ClOYb (R-3m), -1% uniaxial strain along [11-20] by B3LYP (remark: 4f levels left out) -> calculated energy band gap 6.44 eV
Al2BaO6Zr (R32) by GW (G0W0 from r²SCAN) -> calculated energy band gap 4.92 eV
GeI6Mn2 (P-31m) by HSE06 -> calculated energy band gap 3.23 eV
AlClSe (Pmmn), at 1 GPa by rev-vdW-DF2 (remark: doubtful: two programs disagree under rev-vdW-DF2) -> calculated energy band gap 1.09 eV